First-principles data

compound, system, method, remark, quadrupole coupling C_Q of ¹⁷O [MHz]
amorphous In-Ga-Zn-O (In:Ga:Zn = 2:1:3), "O atom (bonded to 2 In and 1 Zn; 3.11 Å from the defect) at an O vacancy holding one H (charge +1; as H on metal; the missing O was bonded to 1 In and 2 Zn; nearest metals Zn at 1.8 Å, In at 2.0 Å, Zn at 2.6 Å, Zn at 3.4 Å and Zn at 3.4 Å)", HSE06 on r2SCAN geometries, such values missed their lab check; a learned potential made the glass, 6.02
amorphous In-Ga-Zn oxide (In:Ga:Zn = 3:2:1), "O atom (bonded to 3 In; to 4 In without the defect; 2.41 Å from the defect) at an O vacancy holding one H (charge +1; as H on metal; the missing O was bonded to 2 In, 1 Ga and 1 Zn; nearest metals Ga at 1.9 Å, Zn at 2.1 Å, In at 2.3 Å, In at 2.7 Å and In at 3.2 Å)", HSE06 on r2SCAN geometries, such values missed their lab check; a learned potential made the glass, 4.85
amorphous In-Ga-Zn-O (In:Ga:Zn = 1:2:1), "O atom (bonded to 1 In, 2 Ga and 1 Zn; 3.56 Å from the defect) at interstitial H (charge +1; as a hydroxyl; nearest metals Ga at 2.3 Å, In at 2.6 Å, Ga at 2.8 Å, Ga at 2.8 Å and Ga at 2.9 Å)", LAK on r2SCAN geometries, such values missed their lab check; a learned potential made the glass, 3.03
amorphous gallium-zinc oxide (2:1 Ga:Zn), "O atom (bonded to 2 Ga and 1 Zn; 2.95 Å from the defect) at interstitial H (charge -1; as H on metal; nearest metals Ga at 1.5 Å, Ga at 2.6 Å, Ga at 2.8 Å, Ga at 3.1 Å and Zn at 3.1 Å)", HSE06 on r2SCAN geometries, such values missed their lab check; a learned potential made the glass; usually not the lowest form at this charge; includes a lasting rearrangement of the glass, 5.75